DFT results

1. bare MgO(100), C atom (in C2H3O2; bonded to 3 H and C) of reacted acetic acid (split into C2H3O2 (on Mg) and H (on O)), coverage 0.71 per nm²: HSE06 ΔSCF on r2SCAN+rVV10 geometries (remark: other products may be lower) binding energy Eb of the carbon 1s level with respect to the vacuum level of the surface without adsorbates (calibrated to one measured line) 289.87 eV